Calculated properties

Task: estimate the PBEsol result for YSi2TaO8 in I-4 (remark: doubtful).
Answer: highest Γ-point phonon frequency of the simulation cell 866.9 cm^-1

Task: estimate the r2SCAN result for body-centered cubic elemental lead.
Answer: calculated VBM–CBM gap 0.00 eV
As measured, Pb (Fm-3m) has a band gap of 0 eV (a metal, no gap).

Q: What does PBEsol give for CuNiCo in P3m1?
A: The E_f is 0.06 eV atom⁻¹.

Task: estimate the MACE-MPA-0+D3(BJ) (machine-learned potential) result for In_Ti (next to 3 S and 3 Se) in SnTiS3Se in P3m1 (1 in 6).
Answer: energy of substitution 2.82 eV